| Formula | Symmetry | Theory | ΔE$_{mix}$ vs. Pnma BiInO$_3$ and Pnma LaInO$_3$ [meV atom⁻¹] |
|---|---|---|---|
| LaBi$_3$In$_4$O$_{12}$ | Pm, monoclinic | r2SCAN | 2.297 |
| LaBiIn$_2$O$_6$ | Pmn2$_1$, orthorhombic | r2SCAN | 5.195 |